With r²SCAN, we obtain for Cu2MnSe4 (Imma) a formation energy from the elements of -0.4 eV per atom.

Calculations on Ag2MgGeS4 (I-4) with HSE06 yield a magnetic moment per atom of 0.0 Bohr magnetons per atom.

Calculations on β-SnSe with G₀W₀@r²SCAN yield a G0W0 onset of fast impact ionisation for electrons of 4.16 eV, a one-shot GW band gap adopted for the impact-ionization rate calculation of 0.65 eV, a G0W0 onset energy for rapid impact ionization by hot holes of 3.8 eV and a G0W0 quasiparticle lifetime of electrons 15 eV above the conduction band minimum of 0.48 fs. In experiments on SnSe (α, Pnma), the band gap is 0.86 eV.

Calculations on ScZr2Te4 (C2/m) with r²SCAN+rVV10 yield a volume per atom of 27 Å³/atom.

Calculations on Sc3TaRu4 (Im-3m) with r²SCAN yield a density ρ of 9.35 g cm⁻³, an energy relative to competing phases of 9 meV atom⁻¹, a cohesive energy of the solid of 6.30 eV per atom and a N(EF) of 0.38 per eV per atom.

Calculations on ThTa2O7 (C2/m) (gap: G0W0, wavelength: 589, thickness: 500) with G₀W₀@r²SCAN yield a calculated Eg (G0W0, target gap for shifting the spectrum) of 4.60 eV.

With r²SCAN, we obtain for CdSc8S4 (I4/m) a bulk modulus of 79 GPa.

Calculations on CsCl-type MgAg with r²SCAN yield a shear elastic modulus of 32 GPa and a tensile modulus of 83 GPa.

Calculations on KSc(CO3)2 (R-3) with r²SCAN yield a Debye average elastic wave velocity (vm) of 3.17 km s⁻¹, a highest acoustic velocity v_max over all propagation directions of 7.54 km s⁻¹, a slowest speed of sound in any crystal direction of 2.22 km s⁻¹, a Zac (polycrystalline) of 15.1 MRayl and a κ_min (Cahill, 300 K) of 1.06 W/m-K.

Calculations on NaTa3O8 (P21/c) with HSE06 yield a calculated smallest valence-to-conduction band separation at the same k-point of 5.28 eV.

With r²SCAN+rVV10, we obtain for the (20-21) surface of CsHoTe2 (P63/mmc) a surface energy per unit area of 0.5 J m⁻².

With r²SCAN, we obtain for Ca4RhAu (C2/c) a calculated E_gap of 0.0 eV.